DFT results

When MgHg₂STe₂ (Cm, monoclinic) (at 1 GPa) is calculated with hybrid DFT (HSE06), the lattice constant a is 14.65 Å, the lattice constant b is 4.446 Å, the lattice constant c is 6.202 Å, the density is 6.458 g/cm³, the mean distance to the nearest neighbour is 2.594 Å and the shortest distance from Mg to its first shell of neighbours is 2.415 Å.

When Hf₃V₄N₇ (C2/m, monoclinic) (on the lattice of Hf3Nb4N7) is calculated with DFT (r2SCAN), the elastic Debye temperature is 505.1 K.

We ran DFT (r2SCAN) on RbKHgSb (F-43m, cubic) and found that its volume is 34 Å³/atom.

We ran DFT (PBEsol) on Pb₂FeH₆ (Fm-3m, cubic) and found that its bulk modulus is 58 GPa.